Calculated properties

The (110) facet of Cu2GaAlSe4 [#82] was studied in DFT-r2SCAN, where its surface energy equals 0.45 J/m².

Within r2SCAN with independent particles and HSEsol's gap, at long wavelengths, stannite Cu2CdSiTe4 (gap: own, wavelength: 589, thickness: 500) is found to have a long-wave refractive index by independent particles of 3.095 and a long-wave birefringence by independent particles of 0.091.

Within DFT-r2SCAN, MgBe2Se3 [#36] is found to have a density of 3.89 g/cm³, an energy above competing phases of 33 meV/atom and a cohesive energy of 3.90 eV/atom.

Within vdW-DF3-opt2, K2N2Cl [#12] is found to have a density of 2.05 g/cm³, an energy above competing phases of 30 meV/atom and a states at Fermi level of 0.47 per eV per atom.

HfZr3 [#187] was studied in DFT-r2SCAN, where its volume equals 23.2 Å³ per atom.

Within an optimally tuned hybrid (PBE-based, with a spin-orbit correction), BaMgF4 [#36] is found to have a calculated excess of the least direct gap over the band gap, by the optimally tuned hybrid of 0.00 eV.

The (100) facet of NiRhGe4 [#123] (no spin) was studied in DFT-r2SCAN, where its surface energy equals 0.88 J/m².

The (105) facet of CaCo2Ge2 [#139] was studied in DFT-r2SCAN, where its work function equals 3.45 eV.

Ag2GaAlTe4 [#82] was studied in DFT-r2SCAN, where its lattice thermal conductivity along a at 300 K by the Boltzmann equation in r2SCAN equals 1.67 W/(m K), its lattice thermal conductivity along b at 300 K by the Boltzmann equation in r2SCAN equals 1.67 W/(m K), its lattice thermal conductivity along c at 300 K by the Boltzmann equation in r2SCAN equals 1.61 W/(m K), its free path beyond which half of the heat is carried at 300 K by the Boltzmann equation in r2SCAN equals 72.4 nm, its mean lattice thermal conductivity with one isotope of each element at 300 K by the Boltzmann equation in r2SCAN equals 1.66 W/(m K) and its share of the heat-carrying phonons' scattering that is by four-phonon collisions at 300 K by the Boltzmann equation in r2SCAN equals 24.3 %.

Within DFT-r2SCAN, Nb2Cr2C3 [C2/m] is found to have a width of the hyperbolic range of photon energy of 0.00 eV, a chroma C* of 3, a lightness L* of 77, a redness a* of 0.00, a yellowness b* of 3 and a least plasma energy over polarisations of 2.59 eV.

NiPt3Si4 [#6] was studied in DFT-r2SCAN, where its plasma energy in r2SCAN equals 4.49 eV, its resistivity at 300 K of a square wire 8 nm wide in r2SCAN equals 31.0 μΩ cm, its phonon-limited resistivity at 77 K by Ziman's formula equals 3.60 μΩ cm, its Drude lifetime of the electrons at 300 K in r2SCAN equals 11.0 fs, its rise of the phonon-limited resistivity with temperature at 300 K in r2SCAN equals 0.368 % per K and its ratio of the highest to the lowest resistivity by direction in r2SCAN equals 1.69.

Nb3B4 [#71] was studied in DFT-r2SCAN, where its net magnetic moment equals 0.00 μB per atom.

ScAlCO [#166] (temperature: 600, bands: hse06, carriers: electrons, doping: 19) was studied in strained cells' levels (r2SCAN, without spin-orbit coupling), where its electrons' deformation potential equals 2.3 eV.

Li2AgSn [#216] was studied in DFT-r2SCAN, where its formation energy equals -0.37 eV per atom.

TaNi2Te2 [#62] was studied in DFT-r2SCAN, where its ratio of the second-greatest to the greatest of the three principal plasma energies equals 0.87, its share of sunlight that a flat surface absorbs equals 53 %, its transmittance of daylight through a film 10 nm thick equals 29 %, its plasmonic quality −ε1/ε2 at 633 nm equals 0.00, its reflectance at 633 nm equals 49 % and its contrast of the reflectance between polarisations at 633 nm equals 19 points.

Within DFT-r2SCAN, Hf2CoAl3 [#194] is found to have a largest atomic moment of 1.20 μB, a magnetisation of 0.21 T, a size of the spin polarisation at Fermi level of 68 % and a lead of parallel spins over the best other order of 43 meV per magnetic atom.